GdHfN2 (#166); GGA-PBE; modulus of elasticity in shear 143.8 GPa; E 348 GPa